Calculated properties

Fe$_{5}$Pt$_{3}$ (No. 65), Pt-site Cu (next to 8 Fe and 4 Pt), 1 out of 12
functional: r2SCAN
substitution energy: 0.60 eV

Zr$_{5}$AlSb$_{3}$ (No. 193), Al-site Sn, 1 out of 4
functional: vdW-DF2
density of states within about 0.4 eV of the Fermi level: 0.493 states/eV per atom

SrMnF$_{6}$ (No. 166)
functional: SOGGA
largest spin moment on one atom: 2.688 μB

BaSnS$_{3}$(010) (No. 62), 7.9 Å thick
functional: HSEsol
electron affinity: 3.68 eV

PdRhSe$_{3}$ (No. 148), neutral He interstitial defect, simulation box of 30 atoms
functional: r2SCAN
largest shift of a host atom: 0.074 Å

Ti$_{2}$Ta(10-11) (No. 191), 11.3 Å thick
functional: PBEsol
remark: doubtful: the cells may differ in a second way, such as a distortion that only some of them made, so their differences needn't come from the stated change
surface energy: 2.20 J/m²

CuBSSe (No. 9), S-site Cl, 1 out of 10
functional: r2SCAN
lattice constant a: 7.332 Å
lattice constant b: 7.277 Å
lattice constant c: 5.932 Å
mean distance from the doped site to its 2 nearest neighbours: 2.161 Å
change in volume per atom: 1.484 %

SrPdAg$_{4}$ (No. 216), neutral Ag-on-Pd antisite defect, vs. pure elements, 24 atoms/cell
functional: SCAN+rVV10
remark: doubtful: it includes the strain energy of another functional's geometry
formation energy: -0.06 eV